Crystal, Space group, Method, Calculated largest spacing between adjacent energy levels near the Fermi level [eV], Calculated highest occupied to lowest unoccupied eigenvalue gap [eV]
Ga5AlP2Sb4, P1, DFT-r2SCAN, 0.933, 0.933